Formula  Symmetry  Functional  Remark  Formation energy [eV/atom]
TaNb2CN2  Amm2, no. 38  PBEsol  -  -1.00
ZrNbP  I4/mmm  TM  -  -1.12
CsYRuH6  F-43m, no. 216  N12  -  -0.02
Sc3Ir3Co3AlIn2  Imm2, no. 44  PET-OMat-S (machine-learned potential)  -  -0.55
ordered Mo0.25W0.75O3  P1, no. 1  r2SCAN  -  -2.25
AuAgCl6  P312  SevenNet-0 (machine-learned potential)  -  -0.19
FeCu2In4  I4/mmm, no. 139  HSE06  not the ground state  0.08
CaAl2P2  R-3m, no. 166  r2SCAN  -  -0.88
Sn2C3Si3  R3m  r2SCAN  -  1.14
K2SnSeTe  P2_1/m, no. 11  BEEF-vdW  -  -0.87
Sr2BN2Cl  R-3m  PET-OMat-S (machine-learned potential)  -  -1.58
Cs2AcLaSe3S  Pm  HSE06  -  -2.02